Computed values

We ran hybrid DFT (HSE06) on Cr on Al's site in AlSb (F-43m) and found that its nearest-neighbour Cr–Sb distance, charge state -2 is 2.66 angstrom and its Δr(Cr) from the lattice site, q = -2 is 0.06 angstrom.